DFT results

Within r2SCAN+rVV10, Ni5CoTe12 (C2/m, monoclinic) is found to have an average net Bader charge per Ni atom of 0.06 e, an average net Bader charge per Co atom of 0.10 e and an average net Bader charge per Te atom of -0.04 e.
TaNb2B6 (P6/mmm, hexagonal) was studied in r²SCAN (remark: metallic, and in good metals electrons carry most of the heat), where its Pugh's ductility index (B/G) equals 1.42, its longitudinal elastic wave velocity (vl) equals 8.23 km/s, its S-wave velocity VS equals 4.96 km/s, its average acoustic velocity equals 5.49 km/s, its TD equals 780 K and its minimum lattice thermal conductivity κ_min equals 2.3 W m⁻¹ K⁻¹.
Within r²SCAN, L21 Co2FeSi is found to have a volume dependence of the magnetic moment, ∂ln m/∂ln V of 0.31 and a bulk modulus of elasticity of 227 GPa.
Within r2SCAN+rVV10 shifted to the HSE06 gap, AgHg2PaBr6 (P-3m1, trigonal) is found to have a refractive index in the long-wavelength limit of 2.14, an optical dielectric constant of 4.57, an index of refraction at 589 nm of 2.38, a zero-frequency electronic birefringence Δn(0) of 0.063, a refractive-index anisotropy at 589 nm of 0.071 and a direct absorption onset at α = 1 μm⁻¹ of 1.93 eV.
Within r2SCAN+U, LiCdWF8 (I-4) is found to have a V/N of 11.9 Å³/atom.
Within r²SCAN, K2PS5 (P-1, triclinic) is found to have a r2SCAN band gap before spin-orbit correction of 2.33 eV.
Within r²SCAN, TaRhSi (P2_1/m, monoclinic) is found to have a formation energy per atom of -0.85 eV per atom.
silver metasilicate (P2_12_12_1, orthorhombic) was studied in r²SCAN, where its elastic modulus c11 equals 142 GPa, its elastic modulus c12 equals 89.8 GPa, its elastic modulus c13 equals 92.0 GPa, its elastic modulus c22 equals 111 GPa, its elastic modulus c23 equals 87.6 GPa and its elastic modulus c33 equals 106 GPa.